Formula	Space group	System	Theory	Remark	Formation energy from the elements [eV per atom]	experimental value
tantalum niobium rhenium selenide (Ta₂NbReSe₈)	Pmm2	-	rev-vdW-DF2	-	-0.7	-
rubidium silver chromium iodide (Rb₂AgCrI₆)	P3̄m1	-	PBEsol	-	-0.9	-
Li3SbO4	I4/mmm	-	LDA	doubtful: it includes the strain energy of another functional's geometry	-2.1	-
hafnium tin sulfide (HfSn₂S₆)	P3̄1m	-	MACE-MPA-0+D3(BJ) (machine-learned potential)	-	-0.9	-
Cu₂Mg₂PAs	P6̄m2	-	r2SCAN	-	-0.4	-
Cd₆TeS₅	P31m	-	PBEsol	-	-0.6	-
TlSe-type InGaSe2	I4/mcm	started as P4/ncc	SCAN	doubtful: it includes the strain energy of another functional's geometry	-0.6	-
PdNi₁₂Ag₃ intermetallic	P4/mmm	-	MS-B86bl	doubtful: it includes the strain energy of another functional's geometry	0.2	-
L12 Pt₃Co	-	-	RPA@PBEsol	doubtful: it includes the strain energy of another functional's geometry	-0.1	-
Al₃Cu₂CoZrScLi	Pm	-	PET-OMat-S (machine-learned potential)	-	-0.4	-
zinc nickel nitride (ZnNiN)	P4/mmm	-	LDA	doubtful: it includes the strain energy of another functional's geometry	0.1	-
Ca5Ga4Pb	P4/mmm	-	r2SCAN	-	-0.5	-
Pt₄Cd₃Al intermetallic	I4/mmm	-	optB86b-vdW	-	-0.5	-
cesium aluminum selenide (CsAlSe₃)	Cc	-	LDA	doubtful: it includes the strain energy of another functional's geometry	-0.9	-
Cs₂SiH₆	Fm3̄m	-	HSE06	-	-0.2	-
strontium magnesium antimonide (SrMgSb)	I4/mmm	-	PBEsol	-	-0.8	-
cesium thallium indium chloride (Cs₂TlInCl₆)	P4/mmm	-	PBEsol	-	-1.4	-
gold copper gallium sulfide (AuCu₂GaS₄)	I4̄2m	-	PET-OMat-S (machine-learned potential)	-	-0.3	-
Ba2LuRuO6	Fm-3m	started as Fm-3m	r2SCAN	-	-2.8	-
TaRu₄Au intermetallic	F4̄3m	-	PBEsol	-	0.2	-
Ag₂O (disilver oxide)	Pnma	-	r2SCAN	-	-0.1	Ag2O (Pn-3m): formation enthalpy = -0.1073 eV/atom (298.15 K)
Nb₂Ir₂GaBi intermetallic	I4̄2d	-	r²SCAN+rVV10	-	-0.5	-
SiCl₂F₃I	Cmce	-	LDA	doubtful: it relaxed to a cell whose proportions differ from the given one's by over 8%	-2.0	-
barium calcium lead oxide (Ba₃CaPb₂O₉)	P3̄m1	-	r2SCAN	-	-2.0	-
Li₂PbF₆ (lithium hexafluoroplumbate(IV))	R3	-	r2SCAN	-	-2.6	-
barium zinc silicide (BaZn₂Si)	Cmcm	-	HSE06	-	-0.2	-
Cd3PCl3	Pm	-	PET-OMat-S (machine-learned potential)	-	-0.9	-
Ni₃Cu₂Ga intermetallic	Cmmm	-	MACE-MPA-0 (machine-learned potential)	-	-0.2	-
lanthanum ruthenium silicide (LaRuSi₂)	Cmcm	-	SCAN	doubtful: it includes the strain energy of another functional's geometry	-0.8	-
copper scandium aluminum oxide (CuSc₂AlO₅)	P3m1	-	r²SCAN+rVV10	-	-2.8	-
tantalum platinum aluminum germanide (TaPt₂Al₂Ge)	I4/mmm	-	LDA	doubtful: it includes the strain energy of another functional's geometry	-0.5	-
In₂AsPO₆	R3m	-	MACE-MPA-0+D3(BJ) (machine-learned potential)	-	-1.6	-